We ran evGW0@PBEsol on ZrTiSe2H2Br2 (space group R3m) and found that its calculated bandgap is 2.7 eV.
We ran M06-HF on RbInI4O12 (space group C2) (under biaxial strain of -0.5% in the (001) plane) and found that its calculated bandgap is 11.1 eV.
When beta-iron disilicide is calculated with HSE06 hybrid DFT, the calculated bandgap is 1.7 eV. Measurements on it find a band gap of 0.87 eV (β, orthorhombic, 298 K, direct).
When Hg4SSe2Te (space group Pmm2) (at 2 GPa) is calculated with WC, the calculated bandgap is 0.0 eV.
We ran DFT-LDA on Si9C7 (space group P3m1) (fixed Ge9C7 cell) and found that its calculated bandgap is 0.0 eV.
We ran PBE0 on okayamalite (Ca2B2SiO7) (uniaxially strained by +2% along [100]) and found that its calculated bandgap is 8.3 eV.
We ran HSE06 hybrid DFT on Cs3MnO4 (space group I-42m) (fixed Cs3ReO4 cell) and found that its calculated bandgap is 3.7 eV.
We ran HSE06+D3(BJ) on AlS (space group Cmcm) (on the lattice of GaS) and found that its calculated bandgap is 2.0 eV.